DFT results

[Au(S2O3)2]³⁻ in aqueous solution, linear, singlet, ligand bound by 2 S; ligand, in any protonation state: thiosulfate
functional: B3LYP-D4/C-PCM with no outer waters
Au-S(ligand) coordination bond length: 2.331 Å